Calculated properties

| Formula | Case | Functional | Result |
|---|---|---|---|
| bare GaAs(110) surface | reaction Bi(CH3)3(g) → Bi(CH3)2* + CH3* (dissociative adsorption; Bi(CH3)2 goes to the As atom and CH3 to the Ga atom) at two bonded surface atoms (bare Ga and bare As), 1.35 nm² slab cell | r2SCAN+rVV10 | Bader charge on the reacting As atom in the transition state -0.78 e; Bader charge on the reacting Ga atom in the transition state 0.86 e; Bader charge on the reacting Bi atom in the transition state 1.16 e; Bader charge on the reacting C atom in the transition state -0.48 e |
| bare InAs(110) surface | reaction Bi(CH3)3(g) → Bi(CH3)2* + CH3* (dissociative adsorption; Bi(CH3)2 goes to the As atom and CH3 to the In atom) at two bonded surface atoms (bare In and bare As), 1.57 nm² slab cell | r2SCAN+rVV10 | Bader charge on the reacting As atom in the transition state -0.83 e; Bader charge on the reacting In atom in the transition state 0.88 e; Bader charge on the reacting Bi atom in the transition state 1.10 e; Bader charge on the reacting C atom in the transition state -0.42 e |